Calculated properties

Mg₂Ga (P6̄2c, #190), after r2SCAN structural relaxation; LAK; ballistic conductance per unit area across the (0001) plane: 0.437 ×10¹⁵ S/m²; ballistic conductance per unit area across the (101̄0) plane: 0.326 ×10¹⁵ S/m²; ballistic conductance per unit area across the (112̄0) plane: 0.324 ×10¹⁵ S/m²; ballistic conductance per unit area across the (101̄1) plane: 0.407 ×10¹⁵ S/m²
wurtzite-structure Al₀.₆₇Sc₀.₃₃N with 16.7% of its cation sites occupied by Y, (0001) film, equibiaxial strain -2%, one SQS realization, cell contents Al₂₄Sc₁₆Y₈N₄₈; r2SCAN+rVV10; crystallographic density: 3.830 g/cm3; effective polar phonon wavenumber perpendicular to c: 566 cm⁻¹; effective polar phonon frequency (∥ c): 454 cm⁻¹
amorphous HfO₂ surface with an OH density of 6.7 nm⁻², reaction C4H10O3P* + H2O → BuPO3H2 + OH* at a full inhibitor layer of butylphosphonic acid (bound by BuPO3H2 + OH* → PC4H10O3* + H2O; 3.3 per nm²), 1.19 nm² surface unit cell, gas-phase pressure of 10 Pa; transition-state theory on r2SCAN+rVV10 (remark: this method missed its lab check on layers' densities and losses; includes a rearrangement of the surface; one patch of a glass that a learned potential made; the loss may only thin the layer; the saddle may be that of another motion); log10 of the net turnover frequency in s⁻¹ at 150 °C, neglecting competing reactions: -16.1; log10 of the net turnover frequency in s⁻¹ at 250 °C, neglecting competing reactions: -11.2; log10 of the net turnover frequency in s⁻¹ at 350 °C, neglecting competing reactions: -7.9; log10 of the net turnover frequency in s⁻¹ at 450 °C, neglecting competing reactions: -5.6
Mo(110)/m-HfO₂(010)/Mo(110) stack with 5.6 extra O atoms per nm², O atom (bonded to 4 Hf at 2.12 to 2.31 Å; 4.3 Å into the monoclinic HfO2(010) from the electrode's outer plane) in a stack; PBEsol ΔSCF on r2SCAN geometries (remark: atoms' shifts narrowly missed their lab check; one small model of the interface; the shift's zero is unsure by a few tenths of an eV); ΔBE(O 1s) vs. the mean in monoclinic HfO₂(010) at 3–5.5 Å from the metal: 0.32 eV; initial-state component of the O 1s binding-energy shift, referenced to the average peak position in m-HfO₂(010) between 3 and 5.5 Å from the metal: 0.37 eV; contribution of final-state effects to the oxygen 1s core-level shift, measured from the mean line of atoms lying 3 to 5.5 Å from the metal in monoclinic HfO₂(010): -0.05 eV
free-standing rock-salt (Fm-3m) MgO(100) slab with 6 cation layers, without adsorbed species; r2SCAN on r2SCAN+rVV10 geometries (remark: not checked against measurements); surface energy per unit area (mean of both faces): 1.10 J/m^2; energy relative to the bulk rock salt (Fm-3m) phase: 200.0 meV per cation; absolute vacuum-level difference between the two surfaces: 0.01 eV
cleavage of the Ge–Ge bond in GeF₃-GeH₃ (Ge cluster model) by F⁻ in aqueous solution, microsolvated by 3 extra waters, 1 mol/L etchant, associative route; PBE0-D3(BJ)/SMD//B3LYP-D4 (remark: this method missed its lab check); free energy of the pre-reaction complex with respect to the isolated reactants at 25 °C: 37.8 kJ/mol; G_rel of the 1st intermediate (adduct, T = 25 °C, referenced to separated reactants): -2.4 kJ/mol; ΔG_TS2 relative to the free reactants (Ge-O bond forming, T = 25 °C): 14.2 kJ/mol; relative Gibbs energy of the adduct INT2 (25 °C, separated reactants as zero): 9.0 kJ/mol; Gibbs energy of the third transition state relative to the separated reactants (Ge-Ge breaks and H transfer, 25 °C): 135.8 kJ/mol; Gibbs free energy change ΔG from the free reactants to the 3rd intermediate (bond broken, central atom bearing a new group) at 25 °C: 125.1 kJ/mol
the gas-phase dissociative ionization e⁻ + SiPh(OMe)2 → SiPh(OMe) + OCH3⁺ (rearranged) + 2 e⁻; r2SCAN-D4//ωB97X-D3(BJ) (remark: not checked against measurements); thermochemical threshold Eth(0 K): 10.74 eV
the reaction Ti(CH3CH(CH2)CH3)CpCl2* → Ti(CH3C(CH2)CH3)CpCl2* + H* on Al-terminated Al3Ti(110); RPBE//rev-vdW-DF2 (remark: this method puts whole depositions too far uphill); surface reaction energy ΔE, each adsorbate in its own cell: 0.71 eV
low-density amorphous InGaZnO₄ (5.24 g/cm³) containing one interstitial O₂ molecule, charge -2, as a peroxide ion, with O bonded to Zn at 1.90 Å, and O bonded to Zn at 1.96 Å, In at 2.18 Å, In at 2.33 Å; DFT (r2SCAN) (remark: a learned potential made the glass; in a larger cell the conduction band may take its electrons); distance between the two bonded oxygen atoms: 1.480 Å; highest harmonic frequency from a partial Hessian of the defect atoms only: 886 cm⁻¹; average net Bader charge on that O: -0.70 e
bare germanium (001) wafer surface, 2×1 reconstructed, reaction SiH2Cl2(g) → SiHCl2* + H* (dissociative adsorption; SiHCl2 goes to the Sn atom and H to the Ge atom) at neighbouring atoms of two dimers in one row (bare Ge and bare Sn), surface cell area 2.56 nm²; RPBE//r2SCAN+rVV10 (remark: r2SCAN+rVV10 missed its lab check on barriers); barrier height referenced to the adsorbed state: 0.51 eV; relative energy of the transition state (zero = separated reactants): 0.84 eV; Ea,rev: 1.04 eV; overall barrier height, largest energy difference between any state and a later, higher one: 0.84 eV
C5H5 adsorbate layer on CoAl(110) terminated by both Al and Co, 1.6 nm² surface supercell; optB88-vdW//rev-vdW-DF2 (remark: not checked against measurements; lies above a mixture of thinner and denser layers in rev-vdW-DF2); adlayer formation energy per adsorbate at 3.8/nm², with gaseous CH₄ and H₂ as reference states: 5.08 eV
2×1-reconstructed Si(100) slab with both atoms of every dimer singly Cl-terminated, S atom (bonded to 2 Si of the surface) of adsorbed atomic S, surface coverage 0.85 nm⁻²; HSE06 ΔSCF on r2SCAN+rVV10 geometries (remark: not checked against measurements; a bond of the surface opens); sulfur 2p3/2 core-electron binding energy shift (ΔCEBE) from S bonded to 2 H in gaseous H₂S: -2.71 eV
gas-phase reaction S(OMe)2 → S(OMe) + OMe; a collision-limit estimate on r2SCAN-D4//PBE0-D3(BJ) (remark: not checked against measurements); upper limit of log10 k∞ (k∞ in s⁻¹) at 200 °C: -7.9; upper limit of log10 k∞ (k∞ in s⁻¹) at 300 °C: -3.2; upper limit of log10 k∞ (k∞ in s⁻¹) at 400 °C: 0.1
isolated neutral F–Ta diatomic system, b = 0 trajectory on the lowest electronic state found, as a function of relative translational energy; scalar-relativistic ωB97M-V (remark: not checked against measurements; lacks spin-orbit coupling, which matters here); minimum internuclear distance at a collision energy of 1 eV: 1.382 Å; minimum internuclear distance at a collision energy of 3 eV: 1.345 Å; minimum internuclear distance at a collision energy of 10 eV: 1.251 Å; minimum internuclear distance at a collision energy of 30 eV: 1.102 Å; minimum internuclear distance at a collision energy of 100 eV: 0.889 Å
amorphous-phase Ga₂O₃, H atom (nearest O at 1.005 and 2.96 Å; its O has Ga at 1.89 Å (which has 4 O), Ga at 2.05 Å (5 O)) at interstitial H (charge 0; as a hydroxyl; nearest metals Ga at 2.1 Å, Ga at 2.4 Å, Ga at 2.6 Å, Ga at 2.9 Å and Ga at 3.4 Å); HSE06 on r2SCAN geometries (remark: not checked against measurements; a learned potential made the glass; this form is never the stable one in HSE06); isotropic hyperfine constant A_iso of ¹H: -10.9 MHz; smallest-magnitude principal value of the ¹H hyperfine tensor: -40.4 MHz; intermediate-magnitude principal value of the ¹H hyperfine tensor: -41.1 MHz; largest-magnitude principal value of the ¹H hyperfine tensor: 48.7 MHz
a-In-Zn-O (cation ratio In:Zn = 1:1), O atom (bonded to 1 In and 3 Zn; 2.85 Å from the defect) at an O vacancy holding one H (charge +1; as H on metal; the missing O was bonded to 1 In and 3 Zn; nearest metals Zn at 1.9 Å, Zn at 2.0 Å, Zn at 2.2 Å, In at 2.4 Å and Zn at 3.0 Å); HSE06 on r2SCAN geometries (remark: such values missed their lab check; a learned potential made the glass; the sign means little, as η is near 1); oxygen-17 quadrupolar coupling C_Q: 2.08 MHz